Computed values

According to r2SCAN, intermetallic Ir2CoPt (11-20) (No. 160) (film 8.1 angstroms in thickness) (remark: doubtful) has a WF of 4.85 eV.

According to r2SCAN+SOC, a lutetium-on-vanadium substitution in B2 RuV (No. 221) (1 out of 16) has a ΔE_sub of -0.01 eV.

According to r2SCAN+SOC, the neutral zirconium self-interstitial in hafnium zirconium palladium arsenide HfZr2Pd4As4 (No. 1) (supercell of 33 atoms) has a DOS near EF (about ±0.4 eV) of 0.384 states/eV per atom.

At the PBEsol level, Sb substituting for Si (6-fold site) in TiTaSi (P31m) (1 in 9) (remark: doubtful: the average over energy may be far from the value at the Fermi level itself, and can even change the other way) shows a DOS near EF (about ±0.4 eV) of 0.787 states/eV per atom.

At the MACE-MPA-0 (machine-learned potential) level, a tungsten-on-molybdenum substitution in intermetallic TiMoAl4 (No. 119) (1 out of 4) shows a ΔE_sub of 0.60 eV.

According to r2SCAN, the (10-10) surface of hcp Ba (P63/mmc) (11.3 Å film) has a DOS near EF (about ±0.2 eV) of 1.742 states/eV per atom.

At the PBEsol level, intermetallic Ag4Zn (No. 12) shows a DOS near EF (about ±0.4 eV) of 0.259 states/eV per atom.

At the r2SCAN level, a molybdenum-on-zirconium substitution (site 1 of 4) in hafnium zirconium titanium nitride HfZr4TiN6 (No. 156) (1 out of 16) shows a ΔE_sub of 3.25 eV.

At the PBEsol level, the (001) surface of TmAu2 (I4/mmm) (9.0 Å film) shows a WF of 4.58 eV.

At the LAK level, a ruthenium-on-silicon substitution in pyrite-type N2Si (doped with 12.5% ruthenium) shows a net spin magnetic moment per cell of 2 Bohr magnetons and a largest on-site spin moment of 1.439 Bohr magnetons.

At the MACE-MPA-0 (machine-learned potential) level, a (100)-oriented surface of yttrium copper antimonide YCuSb2 (No. 129) (film 6.4 angstroms in thickness) shows a γ_surf of 0.78 J/m2.

At the r2SCAN+rVV10 level, a chlorine-on-sulfur substitution (site 2 of 4) in MnS4Sb2 (No. 2) (1 out of 16) (remark: not the ground state) shows a ΔE_sub of 0.37 eV.